Calculated properties

formula & method & remark & shortest adatom–Ti bond length at the global-minimum site [angstrom] & height h at the preferred adsorption site, above the top atom of the clean surface [angstrom] & absolute Hirshfeld spin moment of the adatom at its most stable site [μ_B] \\
\hline
a single Mo adatom on Ti(0001) under 1.5% of biaxial tension & GGA-PBEsol & functionals disagree on its spin & 2.35 & 1.50 & 0.01 \\